crystal	space group	case	method	result
InGaAl3N5	R3m	+3% biaxial strain in the (0001) plane, other dimensions held	r²SCAN	mean distance to the closest neighbouring atom 1.937 Å; minimum distance from Ga to its nearest neighbors 1.975 Å; distance from Ga to its farthest first-shell neighbor 2.007 Å
B2 CoHf	Pm-3m	on the lattice of CoIn	r²SCAN	mean distance to the closest neighbouring atom 2.692 Å; average distance from the Hf site to its 8 nearest neighbors 2.692 Å
ordered Mg0.8Hg0.2S0.4Se0.6	R3m	shear strain of +3.6% between the [11-20] and [0001] directions	HSE06	mean distance to the closest neighbouring atom 2.513 Å; minimum distance from Se to its nearest neighbors 2.546 Å; distance from Se to its farthest first-shell neighbor 2.648 Å
Ti6Nb2VZn3	Cmmm	+2.4% biaxial strain in the (001) plane, other dimensions held	r²SCAN	mean distance to the closest neighbouring atom 2.760 Å; minimum distance from V to its nearest neighbors 2.731 Å; distance from V to its farthest first-shell neighbor 3.277 Å
Ruddlesden-Popper ZrBa2O4	I4/mmm	uniaxially strained by +2% along [100], zero transverse strain	r²SCAN	mean distance to the closest neighbouring atom 2.265 Å; distance from Ba to its farthest first-shell neighbor 3.000 Å
Ga3P2As	P-4m2	keeping the In3P2As lattice	r²SCAN	mean distance to the closest neighbouring atom 2.577 Å; average distance from the Ga site to its 4 nearest neighbors 2.587 Å
AgIrCuAl3	P2/m	on the lattice of RuIrCuAl3	GGA-PBEsol	mean distance to the closest neighbouring atom 2.492 Å; average distance from the Ag site to its 10 nearest neighbors 2.647 Å
NaRb2P	P63/mmc	biaxially strained by +1.5% in the (0001) plane, cell otherwise fixed	HSE06	mean distance to the closest neighbouring atom 3.346 Å; minimum distance from Rb to its nearest neighbors 3.589 Å; distance from Rb to its farthest first-shell neighbor 3.832 Å